Within r2SCAN+D3(BJ)-ATM+SOC, ordered Cd<sub>0.4</sub>Hg<sub>0.6</sub>Te [R3m, no. 160] ((0001) biaxial strain, ε = -3%) is found to have an E(ε) − E(0) of 14.95 meV atom⁻¹ and a ⟨σ<sub>∥</sub>⟩ (tension positive) of -2.335 GPa.
Ti2VSi3 [Amm2] (+0.8% biaxial strain in the (100) plane) was studied in PET-OMat-S (machine-learned potential), where its E(ε) − E(0) equals 0.881 meV atom⁻¹ and its ⟨σ<sub>∥</sub>⟩ (tension positive) equals 1.242 GPa.
Sn<sub>4</sub>Ge<sub>7</sub>Si [P3m1, no. 156] ((0001) biaxial strain, ε = -3%) was studied in GFN1-xTB (tight binding), where its E(ε) − E(0) equals 15.13 meV atom⁻¹ and its ⟨σ<sub>∥</sub>⟩ (tension positive) equals -2.679 GPa.
Ga2B4As3Sb3 [P3m1] (+2% biaxial strain in the (0001) plane) was studied in DFT-r2SCAN, where its E(ε) − E(0) equals 10.20 meV atom⁻¹ and its ⟨σ<sub>∥</sub>⟩ (tension positive) equals 4.163 GPa.